Simulation summary

gaseous IrOBr (name: bromooxoiridium) was studied in ωB97X-D3(BJ), where its Hirshfeld charge on Ir equals 0.22 e, its Hirshfeld charge on O equals -0.16 e and its Hirshfeld charge on Br equals -0.06 e.
Within ωB97X-D3(BJ), gaseous Ir(allyl)(CO)3⁻ (doublet, rearranged, anion of: (allyl)tricarbonyliridium) is found to have a Hirshfeld charge on Ir of -0.10 e and a Hirshfeld spin population on the Ir atom of 0.12.